Calculations on Co2 Ge1 Pd2 Si1 (P4mm, No. 99) with DFT-LDA (remark: doubtful) yield a volume of 13 Å³/atom. With optB88-vdW, we obtain for Al2 C1 In1 (P6_3/mmc, No. 194) (at 2 GPa) a volume of 15 Å³/atom.